At the optB88-vdW level, a gallium-for-aluminum substitution (Ga_Al) (site 2 of 2) in V12Al3Ge (Pmmm) (1/6 substitution) shows a density of states within about 0.4 eV of the Fermi energy of 1.363 states/eV per atom.
According to DFT (PBEsol), a titanium-for-vanadium substitution (Ti_V) in VMo2CrN4 (P3m1) (1/4 substitution) has a density of states within about 0.4 eV of the Fermi energy of 0.410 states/eV per atom and a total magnetic moment per cell of 0.023 Bohr magnetons.
According to r²SCAN+rVV10, a ruthenium-for-cobalt substitution (Ru_Co) (site 2 of 2) in ordered Hf1.5Zr1.5Co2Si3 (Amm2) (1/12 substitution) has a density of states within about 0.4 eV of the Fermi energy of 0.688 states/eV per atom.
According to DFT (PBEsol), neutral germanium on the palladium site (Ge_Pd) (next to 2 Ge and 10 Pd) in Pd8Ge (I4/mmm) (27-atom supercell) has a density of states within about 0.4 eV of the Fermi energy of 0.878 states/eV per atom.
At the AM05 level, MgSc2Ni (P4/mmm) shows a density of states within about 0.4 eV of the Fermi energy of 0.857 states/eV per atom.
According to rev-vdW-DF2, Ni2ZrGe2 (P4/nmm) has a density of states within about 0.4 eV of the Fermi energy of 0.539 states/eV per atom.
At the r²SCAN+rVV10 level, a cobalt-for-rhodium substitution (Co_Rh) in RhPtGe2 (Pmn21) (1/8 substitution) shows a density of states within about 0.4 eV of the Fermi energy of 0.222 states/eV per atom.
According to MS-B86bl, a palladium-for-gold substitution (Pd_Au) in Au12Ge (Im-3) (1/24 substitution) (remark: doubtful) has a density of states within about 0.4 eV of the Fermi energy of 0.361 states/eV per atom.
At the DFT (r2SCAN) level, a neutral vacancy on the titanium sublattice (v_Ti) (site 3 of 3) in Ti3V2CN4 (I4mm) (50-atom supercell) shows a density of states within about 0.4 eV of the Fermi energy of 0.490 states/eV per atom.
At the r²SCAN+rVV10 level, Cr5Rh (P4/mmm) (remark: doubtful) shows a density of states within about 0.4 eV of the Fermi energy of 0.640 states/eV per atom, a spin polarization near EF of 73.88 % and a highest spin moment of any atom of 2.717 Bohr magnetons.
At the DFT (PBEsol) level, a neutral Mn-on-Fe antisite in Mn3Fe3Ge2 (P-6m2) (24-atom cell) shows a density of states within about 0.4 eV of the Fermi energy of 0.991 states/eV per atom, a spin polarization near EF of 6.97 %, a total magnetic moment per cell of 28.54 Bohr magnetons and a highest spin moment of any atom of 1.684 Bohr magnetons.
At the hybrid DFT (HSE06) level, a neutral vacancy on the gold sublattice (V_Au) in AuCu3 (P63/mmc) (24-atom supercell) shows a density of states within about 0.4 eV of the Fermi energy of 0.247 states/eV per atom.